Calculated properties

Within r2SCAN meta-GGA, the (10-11) surface of ThNi4B (space group No. 191) (non-spin-polarized) is found to have a surface energy σ of 1.99 J/m^2.
HfZr3O8 (space group P-1) was studied in HSE06 hybrid DFT, where its calculated band gap equals 5.31 eV.
Within r2SCAN+D4, the (10-1) surface of AgCdBr3 (space group No. 4) is found to have a surface energy σ of 0.16 J/m^2.
alpha-gallium was studied in r2SCAN meta-GGA, where its density equals 6.03 g/cm^3, its energy relative to the most stable decomposition products equals 0 meV/atom, its cohesive energy E_c equals 2.84 eV/atom and its density of states at the Fermi level equals 0.16 per eV per atom. Measurements on it find a density of 5.9 g/cm³ (orthorhombic, 293 K) and a cohesive energy of 276 kJ/mol (heat of atomization).
Within r2SCAN meta-GGA, PbTm2S4 (space group No. 62) is found to have a lowest antisite pair formation energy of 1.10 eV.
The (331) surface of Co2TiSi (space group No. 225) was studied in r2SCAN meta-GGA, where its WF equals 3.88 eV.
Within r2SCAN meta-GGA, Y3Sn5 (space group No. 43) is found to have a crystal elongation from the Wulff construction of 1.01, a flatness of the crystal's equilibrium form of 1.104, a largest {hkl} Wulff area fraction of 31 %, a Wulff-shape surface energy Σγ_hkl A_hkl/ΣA_hkl of 0.71 J/m^2, a formation energy ΔE_f for a 5 nm crystallite of -0.474 eV/atom and a particle sphericity from the Wulff construction of 0.95.
TlCa2Cl5 (space group No. 14) was studied in r2SCAN+rVV10, where its average volume per atom equals 24.7 Å³/atom.
Within r2SCAN meta-GGA, Mg16Pt48B8O (space group Imm2) (no spin) is found to have a density of 15.21 g/cm^3, a cohesive energy E_c of 5.44 eV/atom and a density of states at the Fermi level of 0.423 per eV per atom.
Ti5Ge (space group No. 65) was studied in r2SCAN meta-GGA, where its magnetization M equals 0.00 μB per atom.
Within r2SCAN meta-GGA, the (0001) surface of Ba8Nb7O24 (space group No. 156) is found to have a surface energy σ of 0.51 J/m^2.
Within r2SCAN+rVV10, the (100) surface of SnNb2O6 (space group C2/c) (atoms: as cut, against: water) is found to have an ionisation energy I at the semilocal level of 3.05 eV and a depth of the conduction band minimum below the vacuum level in semilocal DFT of 1.17 eV.